DFT results

1. glassy InGaZnO₄, Zn atom (bonded to 4 O; 3.39 Å from the defect) at an O vacancy holding one H (charge -1; as H on metal; the missing O was bonded to 2 Ga and 1 Zn; nearest metals Ga at 1.9 Å, Zn at 2.1 Å, Ga at 2.7 Å, Ga at 3.1 Å and Zn at 3.4 Å): HSE06 on r²SCAN geometries (remark: such values missed their lab check; a learned potential made the glass; it may ionize in a larger cell; metals trap two of the electrons, and in HSE06 such forms are almost never as stable as charge +1) ⁶⁷Zn NMR quadrupolar coupling parameter C_Q 26.6 MHz